First-principles data

At the r²SCAN+rVV10 level, NbNi2ScSn2 (R3m) shows a modulus of rigidity of 80 GPa and an E-modulus of 199 GPa.
At the r²SCAN level, As3Sc4Te (Cmmm) shows a ΔEf of -1.54 eV atom⁻¹.
At the r²SCAN+rVV10 level, the (101) CF5NOS surface (P-1) shows a γ_surf of 0.12 J m⁻².
At the r²SCAN, at 300 K with vibrations level, BiSc3Te2 (Immm) shows a mean atomic volume at T = 300 K (r²SCAN, lattice vibrations included) of 26.40 Å³ per atom.
According to r²SCAN+rVV10, the (213) CsI5Pb2 surface (I4/mcm) has a γ_surf of 0.24 J m⁻².
According to DD-RSH-CAM, as a correction to r²SCAN+rVV10, the (100) Br4CaSn surface (C2/m) has an electron affinity χ calculated with DD-RSH-CAM of 3.15 eV and a DD-RSH-CAM ionization potential of the most stable surface of 7.33 eV.
At the r²SCAN level, BCo8Si31 (Pmm2) (NSP calculation) shows a ΔEf of -0.08 eV atom⁻¹.
At the r²SCAN level, OSc2Zn (R-3m) shows a bulk modulus B0 of 110 GPa.
According to the study of doping limits (r²SCAN, against HSE06's band edges), NaGaP (C2/m) has an n-type doping limit below the conduction band minimum of 0.95 eV.
According to r²SCAN+rVV10, InMg2N4Sb (Pc) has a cell volume per atom of 13.9 Å³ per atom.
According to r²SCAN+rVV10, MnSi2Te4 (R-3m) has a ΔEf of -0.11 eV atom⁻¹.
At the r²SCAN level, NiO4Sb2 (P4_2/mbc) shows a ΔEf of -1.36 eV atom⁻¹.